Relaxed structures from a DFT study of a free-standing (011) film of 8 cation layers cut from polar orthorhombic (Pca21) Hf0.5Zr0.5O2; polar axis c, Hf and Zr in alternate planes, with 3 NH3 taken up on each face per 37 Å² cell

They can include metastable forms, forms that only their symmetry keeps from distorting, and reference structures, such as a clean host or a free molecule. Many lattices were held, and may come from another functional. Learned potentials proposed many of the starting structures, and made any amorphous part.

A film (18 H, 8 Hf, 6 N, 32 O and 8 Zr atoms), relaxed in r2SCAN+rVV10:
72
Lattice="5.2481 0 0 0.0182 7.1418 0 0 0 33.7" pbc="T T F"
H 3.786 1.463 7
N 3.197 1.823 7.744
H 2.457 1.136 7.89
H 0.042 0.317 8.005
H 0.092 3.045 8.012
H 1.743 3.2 7.975
H 1.267 6.357 8.043
H 0.736 4.545 8.098
N 0.875 3.577 8.378
H 3.717 1.804 8.625
N 0.562 6.819 8.608
H 4.491 5.436 9.531
O 4.433 4.873 10.324
O 2.123 1.777 10.419
O 4.836 1.748 10.462
O 1.803 5.357 10.607
Hf 0.953 0.133 10.675
Zr 0.904 3.482 10.741
Hf 3.515 1.75 12.005
Zr 3.319 5.307 12.094
O 4.899 6.981 12.227
O 2.353 0.036 12.271
O 2.355 3.467 12.272
O 4.902 3.516 12.367
O 3.986 1.695 14.06
O 1.371 5.274 14.11
O 4.033 5.29 14.096
O 1.264 1.735 14.215
Zr 0.306 7.061 14.296
Hf 0.286 3.525 14.351
Zr 2.784 1.716 15.726
Hf 2.825 5.282 15.737
O 1.754 3.534 15.922
O 1.789 7.045 15.876
O 4.316 3.51 15.972
O 4.356 7.054 15.97
O 3.456 1.708 17.741
O 3.422 5.289 17.745
O 0.79 1.687 17.806
O 0.726 5.319 17.848
Zr 4.989 3.487 17.994
Hf 4.973 7.098 17.966
Hf 2.269 1.704 19.413
Zr 2.218 5.304 19.396
O 1.268 3.482 19.502
O 1.162 7.107 19.633
O 3.756 7.102 19.594
O 3.803 3.451 19.664
O 2.905 1.647 21.447
O 0.251 5.229 21.404
O 2.938 5.324 21.372
O 0.198 1.801 21.508
Zr 4.527 7.086 21.563
Hf 4.309 3.519 21.717
Hf 1.674 5.234 22.97
Zr 1.628 1.841 23.099
O 0.721 7.068 23.123
O 2.999 3.54 23.27
O 0.478 3.576 23.28
O 3.317 6.873 23.338
H 3.826 6.957 24.15
H 3.964 3.67 25.067
N 1.733 1.548 25.25
N 1.721 5.516 25.272
H 1.802 6.531 25.417
H 2.505 5.072 25.742
H 0.851 5.167 25.69
H 0.963 1.202 25.814
H 0.073 3.171 25.755
H 2.321 2.108 25.858
N 4.523 3.79 25.917
H 4.009 3.398 26.7
